Simulation summary

At the DFT-LDA level, SnGeS₄ in I-4 ((100) in-plane biaxial strain of +1.5%) shows a total energy per atom referenced to zero strain of 1.606 meV/atom and a mean in-plane stress σ∥ (positive = tensile) of 0.781 GPa.

At the r²SCAN+D3(BJ) level, SeO2 in P42/mbc (-3% biaxial strain in the (001) plane, other dimensions held) shows a total energy per atom referenced to zero strain of 5.839 meV/atom and a mean in-plane stress σ∥ (positive = tensile) of -2.365 GPa.